Calculated properties

gaseous MnCp(CO)(OH2) (name: aqua(carbonyl)(cyclopentadienyl)manganese) was studied in ωB97M-V//ωB97X-D3(BJ) (remark: spin-contaminated), where its proportion of Mn 3d character in the extra electron's orbital at the fragmented anion geometry equals 38 %, its proportion of C 2p character in the extra electron's orbital at the fragmented anion geometry equals 37 %, its proportion of O 2p character in the extra electron's orbital at the fragmented anion geometry equals 21 %, its excess-electron orbital weight outside the occupied shells of the isolated atoms (dissociated anion) equals 5 % and its RMS radius of the excess-electron orbital in the fragmented anion equals 1.7 Å.